First-principles data

amorphous Ga-Zn-O with Ga:Zn = 1:2, O atom (bonded to 1 Ga and 3 Zn; to 1 Ga and 2 Zn without the defect; 3.34 Å from the defect) at interstitial H (charge +1; as a hydroxyl; nearest metals Zn at 2.3 Å, Zn at 2.4 Å, Ga at 2.6 Å, Zn at 2.7 Å and Zn at 3.1 Å)
functional: DFT (r2SCAN)
remark: not checked against measurements; a learned potential made the glass; includes a lasting rearrangement of the glass; without the cell's charged background, about 0.2 eV higher per unit of positive charge; with the core hole its sign may differ
O 1s XPS binding energy shift (initial-state approximation) referenced to the mean of all O sites in the defect-free film: 0.29 eV
initial-state O 1s core-level binding energy shift relative to the same atom in the defect-free structure: 0.09 eV

a single Rh adatom at an A step (with a square microfacet), with Zn in every second site of its edge, of Rh(111)
functional: transition-state theory on PBEsol
remark: the same calculation in r2SCAN+rVV10 missed its lab check on barriers; the added element's arrangement is assumed; the prefactor is assumed, and may be tenfold off
per-path rate constant for interlayer exchange down the step at 25 °C: 9.7e+08 s⁻¹
per-path rate constant for interlayer exchange down the step at 100 °C: 5.4e+09 s⁻¹
per-path rate constant for interlayer exchange down the step at 250 °C: 3.9e+10 s⁻¹
per-path rate constant for interlayer exchange down the step at 400 °C: 1.2e+11 s⁻¹

β-Si3N4(0001) with NH2 and NH coverages of 6.0 and 6.0 nm⁻², band of the antisymmetric N-H stretch of weakly hydrogen-bonded NH2 bonded to Si (3 modes per cell) at the reacting site before the step N-H* + RuCp2 → N-Ru(C5H5)* + CpH, slab model with a cell area of 1.5 nm²
functional: DFT-PBEsol
avg. bond length (stretching bonds): 1.023 angstrom

the reaction Ir(acac)3(g) + 3 chd(g) → Ir(s) + 7/2 C6H6(g) + 6 CH3CHO(g), acac: acetylacetonate, chd: 1,3-cyclohexadiene
functional: r2SCAN+rVV10//rev-vdW-DF2
remark: this method missed its lab check, putting depositions too far uphill
ΔE_elec of reaction: 1.15 eV
ΔG at 200 °C with each gas at 1 bar: -3.82 eV
ΔG at 300 °C with each gas at 1 bar: -4.74 eV
ΔG at 400 °C with each gas at 1 bar: -5.66 eV

amorphous Ga-Zn-O with Ga:Zn = 1:1, O atom (bonded to 2 Ga and 1 Zn at 1.84 to 2.11 Å), defect-free quenched configuration #4
functional: DFT (r2SCAN)
remark: such values missed their lab check; a learned potential made the glass; the sign means little, as η is near 1
¹⁷O NMR quadrupolar coupling parameter C_Q: -4.25 MHz
η_Q: 0.95

clean monoclinic ZrO2(-111), ordered monolayer of the alcohol C10H5F17O (R-OH → RO* + H*, R = 1H,1H,2H,2H-perfluorodecyl, H* on a surface anion), 2.25 × 10¹⁴ molecules/cm², 1 per cell
functional: BEEF-vdW on rev-vdW-DF2 geometries
remark: not checked against measurements
grafting energy per molecule from the vapour onto the ungrafted surface (favourable when negative): -1.86 eV

the gas-phase ligand exchange Rh(EtCp)(CO)2 + Al(CH3)3 → Rh(CH3)(CO)2 + Al(EtCp)(CH3)2
functional: ωB97M-V//ωB97X-D3(BJ)
remark: not checked against measurements
Δ_rH(298 K): 151.3 kJ/mol
reaction free energy ΔG at 100 °C and 1 bar: 144.5 kJ/mol
reaction free energy ΔG at 200 °C and 1 bar: 142.3 kJ/mol
reaction free energy ΔG at 300 °C and 1 bar: 140.0 kJ/mol
reaction free energy ΔG at 400 °C and 1 bar: 137.7 kJ/mol

α-cristobalite SiO2(101) with 4.9 single silanols per nm², reaction O-Ti(C5H5)(NMe2)2* + H2O → O-Ti(C5H5)(NMe2)(OH)* + HNMe2 (co-reactant's ligand exchange; following O-H* + TiCp(NMe2)3 → O-Ti(C5H5)(NMe2)2* + HNMe2; the grafted Ti is bonded to one O of the surface), 1.63 nm² cell
functional: rev-vdW-DF2//r2SCAN+rVV10
remark: r2SCAN+rVV10 missed its lab check on barriers; a higher saddle may lie on the way; a lower path may exist
ΔE‡ relative to the adsorbed reactants: 0.90 eV
saddle-point energy relative to the reactant asymptote: 0.18 eV
activation barrier for the reverse reaction, starting from the adsorbed products: 0.59 eV

isolated slab with 6 metal-atom layers built from bulk P21/c ZrO2 in the (111) orientation, 2 substitutional Y (surface-layer Zr site) and 1 V_O per 49 Å² supercell, clean slab
functional: r2SCAN+rVV10
remark: not checked against measurements; the k-mesh can miss a band edge
dopant-side surface ionization potential: 6.65 eV
ionisation potential of the surface furthest from the dopants: 6.92 eV
E_vac − E_CBM at the surface near the dopants: 2.65 eV
depth of the conduction band minimum below the vacuum level of the far face: 2.92 eV
calculated bandgap energy (counting any surface states): 4.00 eV

clean (2×2) adatom-reconstructed Si(111) surface, with rest atoms, after uptake of 7.8 F atoms/nm², removal of one surface atom as SiF4(g), in-plane supercell area: 1.53 nm2
functional: rev-vdW-DF2//r2SCAN+rVV10
remark: not checked against measurements; a rebuilt layer, which a real surface needn't reach; an upper bound
E_removal (easiest site found, any ligands from the surface): 1.75 eV

MoO2(acac)2* to MoO(acac)2* + O* conversion on the (110) surface of molybdenum precovered with 14.3 aluminum atoms per nm², 1.75 nm² cell, acac: acetylacetonate
functional: RPBE//rev-vdW-DF2
remark: no saddle, as the path falls straight to the products; the top lies below the separated reactants or products
energy of the highest point on the proposed path relative to the adsorbed reactant: -0.14 eV
apparent barrier along the proposed path, referenced to the gas-phase reactant: -2.33 eV

non-crystalline InGaZnO4 formed by cooling at 3 kelvin per picosecond, O atom (bonded to 2 In, 1 Ga and 1 Zn; 3.84 Å from the defect) at an O vacancy holding one H (charge -1; as H on metal; the missing O was bonded to 1 In, 1 Ga and 2 Zn; nearest metals Zn at 1.3 Å, Ga at 1.9 Å, Zn at 1.9 Å, In at 2.6 Å and Ga at 3.2 Å)
functional: DFT (r2SCAN)
remark: such values missed their lab check; a learned potential made the glass; it may ionize in a larger cell; metals trap two of the electrons, and in HSE06 such forms are almost never as stable as charge +1
¹⁷O NMR quadrupolar coupling parameter C_Q: -2.17 MHz
η_Q: 0.28

rutile (TiO2), vanadium on the titanium site, total magnetic moment 0 μB for q = +1 and 1 μB for q = 0
functional: DD-r2SCAN
remark: depends on the cell's size
configuration-coordinate difference ΔQ between the q = +1 and q = 0 equilibrium geometries: 3.27 amu^½ Å
largest shift in atomic position between the relaxed +1 and 0 charge states: 0.19 angstrom

gas-phase dissociative electron attachment e⁻ + SiMe3(nBu) → SiMe3 + nBu⁻
functional: CCSD(T)//ωB97X-D3(BJ)
remark: not checked against measurements
thermodynamic threshold energy at 0 K: 3.83 eV

H interstitial in amorphous In-Ga-Zn-O (In:Ga:Zn = 5:1:3), mean of the samples
functional: DD-PBE0 + transition-state theory with r2SCAN prefactors
remark: a learned potential made the glass; the activation energy is too high, to judge by measurements
trap-limited defect diffusivity at 100 °C as log10(D in cm²/s), E_F at the CBM, trapping in charge state -1: -19.1
trap-limited defect diffusivity at 200 °C as log10(D in cm²/s), E_F at the CBM, trapping in charge state -1: -15.4
trap-limited defect diffusivity at 300 °C as log10(D in cm²/s), E_F at the CBM, trapping in charge state -1: -12.9

solid Mn(C4H11NO)(acac)2 (C4H11NO has SMILES CN(C)CCO), molecular crystal, space group P-1, Z = 2 in the primitive cell
functional: rev-vdW-DF2
remark: this method missed its lab check on differences between like compounds; this functional's sublimation energies depend on the pseudopotentials
static-lattice sublimation energy: 153.1 kJ/mol
subl. enthalpy (298 K): 149.4 kJ/mol
negative of the intermolecular lattice energy: 185.1 kJ/mol
monomer relaxation energy E(optimized) − E(crystal geometry): -32.0 kJ/mol

amorphous In-Ga-Zn oxide (In:Ga:Zn = 3:1:2), O atom (bonded to 1 In and 3 Zn; 3.14 Å from the defect) at an O vacancy holding one H (charge -1; as H on metal; the missing O was bonded to 1 In and 2 Zn; nearest metals Zn at 1.8 Å, In at 1.9 Å, Zn at 1.9 Å, In at 3.1 Å and Ga at 3.5 Å)
functional: DFT (r2SCAN)
remark: such values missed their lab check; a learned potential made the glass; it may ionize in a larger cell; metals trap two of the electrons, and in HSE06 such forms are almost never as stable as charge +1; the sign means little, as η is near 1
¹⁷O NMR quadrupolar coupling parameter C_Q: -2.71 MHz
η_Q: 0.99

amorphous In-Ga oxide (In:Ga = 2:1), O atom (of a hydroxyl; neighbours Ga at 1.90 Å (which has 5 O), In at 2.08 Å (5 O); H at 0.987 Å; 0.99 Å from the defect) at interstitial H (charge +1; as a hydroxyl; nearest metals Ga at 2.5 Å, In at 2.7 Å, In at 2.8 Å, Ga at 3.1 Å and In at 3.1 Å)
functional: LAK on r2SCAN geometries
remark: such values missed their lab check; a learned potential made the glass; includes a lasting rearrangement of the glass
¹⁷O NMR quadrupolar coupling parameter C_Q: 6.91 MHz
η_Q: 0.76

V_S near the interface of amorphous HfO2 deposited on monolayer MoS2, 1.5 Å into the monolayer MoS2 from interface 2, total charge +1, reaction: H in the S vacancy → the vacancy + H on a nearby anion
functional: HSE06+D3(BJ)
remark: one path at one site in one model; the products have a lower arrangement; not checked against measurements
activation energy for the reverse reaction, E_a,r: 2.52 eV
energy of the final state relative to the initial state: -0.81 eV

4H-SiC (space group P63mc), vacancy of C next to interstitial H, on the quasi-cubic site of C, net spin 0 μB at charge +1 and 1 μB at charge 0
functional: hybrid DFT (HSE06)
remark: from an extrapolated curve; such barriers missed their lab check, and real ones can be far lower
classical e⁻ capture barrier (CCD curve crossing, q_initial = +1): 0.40 eV

near-interface oxygen vacancy in a-Y2O3/a-SiO2, site in the amorphous SiO2 film, 4.3 Å off interface 1, CN = 2 (Si)
functional: DFT (r2SCAN)
remark: one site in one model; not converged with the cell's size; the same calculation in HSE06 missed its lab check
effective correlation energy U_eff at charge state +1: -1.96 eV

uncovered (111) face of copper, O atom (bonded to C and Si) of intact adsorbed SiMe(OMe)3, coverage = 1.14/nm2
functional: r2SCAN ΔSCF on r2SCAN+rVV10 geometries
remark: not checked against measurements; the hole is probably overscreened in this small cell; a charge-transfer final state, so the main line may lie higher
core-level O 1s binding-energy shift (relative to O bonded to C and Si in gaseous SiMe(OMe)3, after adding the adsorbate-free surface's work function): 0.31 eV
final-state (screening) part of the O 1s shift (relative to O bonded to C and Si in gaseous SiMe(OMe)3, after adding the adsorbate-free surface's work function): -1.41 eV

MgO, B_Mg–Al_Mg pair, charge +2, Cs symmetry, atom: the defect's Al, with 6 O as neighbours
functional: DFT (r2SCAN)
largest wavenumber from the one-atom partial Hessian (rest of the lattice frozen): 419 cm⁻¹
Einstein wavenumber along the intermediate principal axis (all other atoms fixed): 412 cm⁻¹
single-atom vibrational frequency in the softest direction with all other atoms frozen: 382 cm⁻¹

aqueous hydrolysis of Si(OH)3-OH at the Si–O linkage, no added explicit waters, c(etchant) = 1 mol dm⁻³, alternative associative mechanism, the lowest path found being another
functional: DLPNO-CCSD(T)/CBS//B3LYP-D4 plus ωB97M-V/SMD solvation
remark: this method missed its lab check
largest free energy barrier at 25 °C measured from the reactants or any preceding minimum: 149.7 kJ/mol

RuO4 on clean CoSi2(111) with a Si-Co-Si trilayer termination, adsorbed as the whole molecule, 0.91 per square nanometre
functional: r2SCAN+rVV10
remark: partly dissociated, with a bond stretched by over 18%; at best metastable, as a reacted form is lower in r2SCAN+rVV10; a bond of the surface opens
shortest interfacial Ru-Co bond, adsorbate Ru to substrate Co: 2.41 angstrom
shortest interfacial O-Si bond, adsorbate O to substrate Si: 1.61 angstrom
largest Δr(Ru–O) upon adsorption: 0.319 angstrom

ordered Hf0.5Zr0.5O2 (space group No. 7), W_Hf–Mg_Hf pair, polar orthorhombic phase, Hf and Zr in alternate (001) planes, charge -2, spin 1, about C1 symmetry, nucleus: Hf with 7 O at 2.05 to 2.25 Å, 3.53 Å from the atom with the most spin
functional: hybrid DFT (HSE06)
remark: hardly checked against measurements for such a metal; the isotropic part lacks core polarization
¹⁷⁷Hf HFC principal value A_ii (lowest in magnitude): 3.83 MHz
intermediate-magnitude principal value of the ¹⁷⁷Hf hyperfine tensor: 4.04 MHz
¹⁷⁷Hf HFC principal value A_ii (greatest in magnitude): 4.75 MHz

clean TiN(100) surface, one impact of a neutral 5 eV O atom, incident along the normal, aimed at a point 0.1 Å from the highest Ti atom, on a line that passes 0.10 Å from Ti 0.2 Å below the top and 0.10 Å from N 2.2 Å below the top, slab at 0 K, at the moment of the greatest force on the projectile
functional: r2SCAN molecular dynamics
remark: one trajectory, not a mean
total force on the impinging particle: 57.7 eV/Å
projectile–nearest Ti distance: 1.20 angstrom
depth of the projectile relative to the highest host atom (positive below, negative above): -1.18 angstrom

interstitial O near the interface of SiO2 on the polar faces of 4H-SiC, 3.9 Å into the amorphous SiO2 from interface 2, the C face, (000-1), of 4H-SiC against SiO2, bonded to 2 Si at charge 0, bonded to 2 Si at charge -2
functional: hybrid DFT (HSE06)
remark: one site in one model; its rebonding leaves an atom further out short of a bond; the defect moves or rebonds away from this site; its depth differs with its charge
total spin magnetic moment (q = -2): 0.00 μB
shortest bond length of the O atom, to Si, charge state -2: 1.613 angstrom
intrinsic atomic orbital charge, O atom, q = -2: -0.93 e

VN (space group P-6m2), Y on V's site
functional: DFT (r2SCAN)
remark: a structure wasn't relaxed in its final electronic state
net Bader charge of yttrium: 1.67 e
magnetic moment on the Y atom: 0.15 μB
relaxation volume: 11.5 Å3
d_min(Y-N): 2.20 angstrom
d_min(Y-V): 2.69 angstrom

gas-phase elimination of an atomic chlorine anion from BCl2(NiPr2)⁻ to leave BCl(NiPr2)
functional: ωB97M-V//ωB97X-D3(BJ)
remark: not checked against measurements; the ion is at best metastable; a dipole-bound anion wouldn't show in this basis
D(0 K): 0.94 eV

amorphous In-Ga-Zn oxide (In:Ga:Zn = 2:1:3), O atom (bonded to 1 In, 1 Ga and 2 Zn; 3.23 Å from the defect) at an O vacancy (charge 0; the missing O was bonded to 3 In and 1 Zn; nearest metals In at 1.9 Å, Zn at 2.3 Å, In at 2.4 Å, In at 2.5 Å and Zn at 2.8 Å)
functional: DFT (r2SCAN)
remark: such values missed their lab check; a learned potential made the glass; it may ionize in a larger cell; the sign means little, as η is near 1
¹⁷O NMR quadrupolar coupling parameter C_Q: 2.79 MHz
η_Q: 0.90

interstitial H in amorphous In2O3 (in cells of 150 atoms), 150-atom supercell, sample 4
functional: HISS + transition-state theory with r2SCAN prefactors
remark: a learned potential made the glass; the activation energy is too high, to judge by measurements on In-Ga-Zn oxides
Arrhenius activation energy of the defect diffusivity (q = +1, 100–400 °C): 1.41 eV
log10 of the Arrhenius prefactor of the diffusivity in cm²/s for charge +1 between 100 and 400 °C: -0.5